crystal  system  functional  remark  result
Zn2SnO4 (P4122) with Sb on 6.25% of the Zn sites (1.5×10²¹ cm⁻³)  periodic array of neutral dopants, site beside 4 O, at the undoped r2SCAN lattice, site symmetry 2, no spin-orbit coupling  HSE06 on r2SCAN geometries  not checked against measurements  Fermi level position above the conduction band edge of the undoped host in the rigid-band approximation (RBA) at the same electron count 1.385 eV; N(EF) of the undoped host with rigid bands filled to the same electron concentration 2.2e+21 per eV per cm³
MgZnO₂, Pmc2₁ phase, with 6.25% of Zn replaced by In (1.3 × 10^21 cm^-3)  ordered alloy supercell, periodic charge-neutral doping, pristine r2SCAN lattice constants, SOC not included  r²SCAN  not checked against measurements  Fermi energy measured from the bottom of the conduction band 1.003 eV
ZnSe (space group F-43m) doped with 3.4×10²⁰ cm⁻³ Al occupying 1.56% of the Zn sublattice  periodically doped with neutral impurities, r2SCAN cell parameters from before doping, excluding SOC  r²SCAN  not checked against measurements  Fermi level position above the conduction band edge of the undoped host in the rigid-band approximation (RBA) at the same electron count 0.876 eV; N(EF) of the undoped host with rigid bands filled to the same electron concentration 8.8e+20 per eV per cm³
chlorine-doped cubic ZnS (space group F-43m), 6.25% S-site substitution, 1.6×10²¹ cm⁻³  periodically doped with neutral impurities, r2SCAN cell parameters from before doping, excluding SOC  r²SCAN  not checked against measurements; the sampled k-points may miss some valleys  Fermi energy measured from the bottom of the conduction band 1.134 eV